[r2SCAN+rVV10] rhombohedral Pt2Ba4Cl in R-3m, No. 166: mean atomic volume = 37.9 Å3/atom
[HSE06 hybrid DFT] triclinic C17H16F2O2 in P-1, No. 2: calculated direct band gap = 4.52 eV, calculated band gap including spin-orbit coupling = 4.49 eV